According to DD-r²SCANH with spin-orbit coupling, the cesium copper selenide CsCuSe4 (P2_12_12_1) has a DD-r²SCANH direct–fundamental gap difference E_g,dir − E_g of 0.03 eV.